Simulation summary

MoCu2Se4 in I-42m, neutral molybdenum vacancy, relative to the pure elements, supercell of 35 atoms | r2SCAN+rVV10 | E_form: 3.76 eV